Computed values

SnSi4C5 (space group R3m), neutral C-on-Si antisite (site 3 of 4), 40-atom cell, from the pure elements by LDA (remark: doubtful: it includes the strain energy of another functional's geometry) => formation energy E_f 4.5 eV
lanthanum yttrium oxide (La5YO9) (space group R3), neutral lanthanum-site vacancy (site 3 of 3), 30-atom supercell, referenced to the pure elements by GGA-PBE (remark: doubtful: it includes the strain energy of another functional's geometry) => formation energy E_f 12.7 eV
MoSi3C4 (space group Cm), neutral silicon-site vacancy (site 3 of 6), 32-atom supercell, referenced to the pure elements by MACE-MPA-0 (machine-learned potential) => formation energy E_f 4.8 eV
ordered Zr0.25Ti0.75O2 (space group C222), neutral titanium-site vacancy (site 1 of 2), 36-atom supercell, referenced to the pure elements by SevenNet-0 (machine-learned potential) => formation energy E_f 12.7 eV
TaRu3 (space group Pm-3m), neutral Ta vacancy, 32-atom cell, Ta-rich by GGA-PBEsol => formation energy E_f 4.8 eV
ordered Hf0.5Zr0.5Br4 (space group P2), neutral bromine-site vacancy (site 2 of 4), 30-atom supercell, referenced to the pure elements by r²SCAN (remark: doubtful: it includes the strain energy of another functional's geometry) => formation energy E_f 2.9 eV
GeSi5N8 (space group I-4), neutral Li interstitial, 28-atom cell, from the pure elements by LDA (remark: doubtful: it includes the strain energy of another functional's geometry) => formation energy E_f 3.4 eV
thorium titanium boride (ThTiB4) (space group Cmmm), neutral titanium-site vacancy, 24-atom supercell, referenced to the pure elements by r2SCAN+SOC (remark: doubtful: it includes the strain energy of another functional's geometry) => formation energy E_f 4.0 eV
ZnGeO3 ilmenite, neutral fluorine interstitial, 40-atom supercell, referenced to the pure elements by r²SCAN (remark: doubtful: it includes the strain energy of another functional's geometry) => formation energy E_f 2.5 eV
C14 HfAl2 (space group P6_3/mmc), neutral aluminum-on-hafnium antisite, 36-site supercell, μ_Hf at the Hf-rich limit by r²SCAN => formation energy E_f 2.9 eV
ordered In0.75Al0.25P0.5Sb0.5 (space group R3m), neutral aluminum-site vacancy, 32-atom supercell, referenced to the pure elements by GGA-PBE (remark: doubtful: it includes the strain energy of another functional's geometry) => formation energy E_f 1.1 eV
tantalum molybdenum nitride (TaMoN2) (space group P3), neutral tantalum-site vacancy (3-fold site), 36-atom supercell, referenced to the pure elements by GGA-PBEsol => formation energy E_f 2.4 eV
ordered In0.6Al0.4P0.2As0.8 (space group Cm), neutral phosphorus-on-arsenic antisite (next to 4 In), 30-atom supercell, referenced to the pure elements by LDA => formation energy E_f -0.1 eV
iron niobium selenide (FeNbSe4) (space group P-6m2), neutral niobium-site vacancy, 24-atom supercell, referenced to the pure elements by PET-OMat-S (machine-learned potential) (remark: doubtful: it includes the strain energy of another functional's geometry) => formation energy E_f 4.0 eV
pyrite-type PdSe2, neutral selenium-site vacancy, 24-site supercell, μ_Pd at the Pd-rich limit by GGA-PBEsol => formation energy E_f 0.7 eV
TaTiCN (space group P4/mmm), neutral carbon-on-nitrogen antisite, 32-atom supercell, referenced to the pure elements by AM05 (remark: doubtful: it includes the strain energy of another functional's geometry) => formation energy E_f 1.3 eV